PBEsol run on MgBe₃Cd₂Se₆ (P1) finished: hole conductivity effective mass (directional harmonic mean) = 0.391 m0, mixing energy relative to Be₂CdSe₃ and Mg₂CdSe₃ in the Cc structure = 19.93 meV per atom